Simulation summary

Formula, Symmetry, System, Theory, Result
IrPt3Sb8(0001), "R-3, rhombohedral", d_slab = 7.5 Å, DFT-r2SCAN, ⟨dNN⟩ 2.659 Å; extent of the slab's atomic coordinates along the surface normal 6.035 Å; minimum nearest-neighbour distance 2.647 Å
Sc6Sn2O(111), "Fm-3m, cubic", d_slab = 20.5 Å, DFT-r2SCAN, ⟨dNN⟩ 2.428 Å; extent of the slab's atomic coordinates along the surface normal 18.14 Å; minimum nearest-neighbour distance 2.210 Å
SrWO4, P2/c, "(010) surface, 11.6 Å film", DFT-PBEsol, ⟨dNN⟩ 1.897 Å; extent of the slab's atomic coordinates along the surface normal 10.58 Å; minimum nearest-neighbour distance 1.769 Å
Ca3InGa, -, "slab cut parallel to the (001) plane, thickness ≈ 8 Å, indexed as {110} in the underlying tetragonal cell, Li substituted for the outermost Ca", DFT-PBEsol, ⟨dNN⟩ 2.873 Å; separation of the outermost nuclei along the surface normal 5.410 Å; nearest-neighbor distance between a substituted site and the rest of the film 2.653 Å
CuBiO3(100), "Pnma, orthorhombic", d_slab = 6.6 Å, DFT-PBEsol, ⟨dNN⟩ 1.919 Å; extent of the slab's atomic coordinates along the surface normal 4.888 Å; minimum nearest-neighbour distance 1.815 Å
RhCo3Ni2, P3m1, "(11-20) surface, 5.1 Å film", DFT-PBEsol, ⟨dNN⟩ 2.381 Å; extent of the slab's atomic coordinates along the surface normal 4.034 Å; minimum nearest-neighbour distance 2.338 Å
MnFe3(0001), "P6_3/mmc, hexagonal", d_slab = 7.8 Å, DFT-r2SCAN, ⟨dNN⟩ 2.531 Å; extent of the slab's atomic coordinates along the surface normal 6.899 Å; minimum nearest-neighbour distance 2.495 Å
ScHf2Zr3N6(010), "C2/m, monoclinic", d_slab = 14.4 Å, DFT-r2SCAN, ⟨dNN⟩ 2.209 Å; extent of the slab's atomic coordinates along the surface normal 12.68 Å; minimum nearest-neighbour distance 2.129 Å
MnIr5(010), "Cmmm, orthorhombic", d_slab = 5.7 Å, DFT-PBEsol, ⟨dNN⟩ 2.601 Å; extent of the slab's atomic coordinates along the surface normal 3.559 Å; minimum nearest-neighbour distance 2.601 Å
Pt5Au4(100), "I4/mmm, tetragonal", d_slab = 8.5 Å, DFT-r2SCAN, ⟨dNN⟩ 2.730 Å; extent of the slab's atomic coordinates along the surface normal 7.291 Å; minimum nearest-neighbour distance 2.650 Å
Mg2Rh3Ge2(10-11), "R-3m, rhombohedral", d_slab = 3.6 Å, DFT-r2SCAN, ⟨dNN⟩ 2.458 Å; extent of the slab's atomic coordinates along the surface normal 2.676 Å; minimum nearest-neighbour distance 2.419 Å
zirconium diselenide(100), "Pca2_1, orthorhombic", d_slab = 10.0 Å, DFT-r2SCAN, ⟨dNN⟩ 2.591 Å; extent of the slab's atomic coordinates along the surface normal 8.985 Å; minimum nearest-neighbour distance 2.462 Å